Simulation summary

When a neutral selenium vacancy (V_Se) (site 2 of 2) in Sc4PSe2S (P2/m, monoclinic) (32-atom cell) is calculated with r2SCAN-L, the density of states N(E) averaged over approximately EF ± 0.4 eV is 0.498 states/eV per atom.
When IrIn3(0 0 1) surface (Cmcm, orthorhombic) (8.7 Å film) is calculated with DFT (PBEsol), the γ_surf is 0.95 J/m^2.
We ran LDA+SOC on CrAl12(0 0 1) surface (Im-3, cubic) (7.5 Å film) and found that its density of states N(E) averaged over approximately EF ± 0.2 eV is 0.473 states/eV per atom, its maximum local spin moment is 0.705 μB and its max. abs. orbital moment on a single atom is 0.011 μB.
We ran SCAN+rVV10 on a phosphorus dopant on a sulfur site (P_S) in Yb2MnS4 (I41/amd, tetragonal) (1 in 16) (remark: doubtful: it includes the strain energy of another functional's geometry) and found that its substitutional energy is 3.25 eV.
When La3Y3P2As4 (C2) is calculated with HSE06 hybrid DFT, the calculated band gap Eg is 0.00 eV.
We ran HSE12s on a two-dimensional (2D) nanosheet of SnMoSe3Te (Pm, monoclinic) (2 layers) and found that its density of states N(E) averaged over approximately EF ± 0.2 eV is 0.218 states/eV per atom.
When a neutral yttrium vacancy (V_Y) in YPd5Ga (P4/mmm, tetragonal) (28-atom cell, from the pure elements) is calculated with r2SCAN meta-GGA, the E_f is 5.51 eV.
When HfPd3(0001) surface (R-3m, rhombohedral) (18.3 Å film) is calculated with r2SCAN meta-GGA, the γ_surf is 1.65 J/m^2.
When the (100) surface of BaZnTiSe4 (P4/nbm) (4.1 Å film) is calculated with HISS, the calculated minimum direct band gap is 3.440 eV.
When As substituting for Se (next to 3 Li, 2 Mn and 1 Sc) in Li2ScMnSe4 (P2/m) (1 in 16) is calculated with HISS, the cell spin magnetic moment is 15 μB and the maximum local spin moment is 4.391 μB.
When a neutral potassium vacancy (V_K) (4-fold site) in K3LiIrO4 (C2/c, monoclinic) (36-atom cell) is calculated with DFT (PBEsol), the cell spin magnetic moment is 11 μB and the maximum local spin moment is 1.195 μB.
We ran r2SCANh on a bismuth dopant on an arsenic site (Bi_As) in CdAs2 (I4122, tetragonal) (1 in 16) and found that its calculated largest eigenvalue gap in the neighborhood of the Fermi level is 0.941 eV and its calculated occupied-unoccupied gap is 0.941 eV. When undoped CdAs2 (I4122) is measured, the band gap is 1.0 eV (298 K).
When a neutral nitrogen vacancy (Vac_N) (site 1 of 4) in V3W3N4 (P4mm, tetragonal) (40-atom cell) is calculated with r2SCAN meta-GGA, the density of states N(E) averaged over approximately EF ± 0.4 eV is 0.492 states/eV per atom.
When Zn4S3Se (Cm) is calculated with HSE06 hybrid DFT, the energy at which optical absorption first reaches 10 per micrometre is 4.293 eV, the reflectivity R(λ = 589 nm) is 18.34 %, the refractive index at a wavelength of 589 nm is 2.498, the extinction coefficient at 589 nm is 0.000, the refractive index at a wavelength of 193 nm is 3.247 and the extinction coefficient at 193 nm is 1.127.
We ran HSE06 hybrid DFT on a titanium dopant on a gallium site (Ti_Ga) in ZB GaAs (1 in 16) (remark: doubtful) and found that its calculated largest eigenvalue gap in the neighborhood of the Fermi level is 0.732 eV. Measurements on undoped GaAs (sphalerite, F-43m) find a band gap of 1.43 eV (at Γ).
When Cd3SSe2(0 1 0) surface (Cc, monoclinic) (6.4 Å film) is calculated with DFT (PBEsol), the γ_surf is 0.41 J/m^2.
When an iridium dopant on a zinc site (Ir_Zn) in cubic ZnO2 (1 in 8) is calculated with DFT-LDA, the cell spin magnetic moment is 0.997 μB and the maximum local spin moment is 0.089 μB.
We ran HSE06+D3 on a two-dimensional (2D) nanosheet of Hf3SnSe8 (P2/m, monoclinic) (2 layers) and found that its cleaving energy is 0.24 J/m^2.
When FeBiO4 (I41md, tetragonal) is calculated with SevenNet-0 (machine-learned potential), the incompressibility is 128 GPa.
We ran DFT (PBEsol) on Hf3N4(11-20) surface (R-3m, rhombohedral) (5.1 Å film) and found that its γ_surf is 2.58 J/m^2.
We ran HISS on Ba2Pd6GaAl(11-20) surface (R-3, rhombohedral) (6.6 Å film) and found that its calculated band gap Eg is 0.00 eV.
When NbPtCu2Ni2 (Imm2, orthorhombic) is calculated with r2SCAN+rVV10 (remark: doubtful: it includes the strain energy of another functional's geometry), the energy relative to the composition-weighted average of NbPtCu4 and NbPtNi4 in their F-43m forms is 2.182 meV/atom.
We ran DFT (PBEsol) on Co5Pd (P-3m1, trigonal) (remark: without LO-TO splitting) and found that its highest phonon wavenumber at q = 0 (without LO–TO splitting) is 281 cm-1.
When a lead dopant on an antimony site (Pb_Sb) in CuSbSnS4 (Imma, orthorhombic) (1 in 4) is calculated with DFT (PBEsol), the substitutional energy is 0.03 eV.
When In2Al2BP5 (Cm, monoclinic) is calculated with HSE06 hybrid DFT, the calculated band gap Eg is 1.46 eV.
We ran WC on Pb4SnSe2Te3 (I4mm, tetragonal) and found that its calculated band gap Eg is 0.29 eV.
We ran v2-sregTM on LaIr2B2C (I4/mmm) and found that its density of states N(E) averaged over approximately EF ± 0.2 eV is 0.400 states/eV per atom.
When V4Rh4Co (I4/mmm) is calculated with r2SCAN meta-GGA, the cell parameter a is 8.039 angstrom, the unit-cell parameter c is 3.647 angstrom, the theoretical density is 9.501 g/cm³, the avg. NN distance rNN is 2.572 angstrom and the shortest interatomic distance is 2.570 angstrom.
When a neutral gold-on-zirconium antisite defect (Au_Zr) in Zr4AuGa (P4/mcc, tetragonal) (24-atom cell) is calculated with r2SCAN meta-GGA, the average outward displacement of the defect's nearest neighbors is 0.005 angstrom and the largest host-atom relaxation distance is 0.108 angstrom.
When L21 HoCu2In is calculated with DFT-LDA, the net spin moment is 0.92 μB per atom.
When LaCo2Pt2Si (Cmmm, orthorhombic) is calculated with DFT (PBEsol), the density of states N(E) averaged over approximately EF ± 0.4 eV is 0.955 states/eV per atom, the spin polarization around the Fermi energy is -45.58 %, the maximum local spin moment is 0.871 μB and the energy relative to the composition-weighted average of LaPt4Si and LaCo4Si in their Cmmm forms is -86.40 meV/atom.
When NiZn2Al6(10-10) surface (P-62m, hexagonal) (17.9 Å film) is calculated with DFT-LDA (remark: doubtful: it includes the strain energy of another functional's geometry), the γ_surf is 1.08 J/m^2.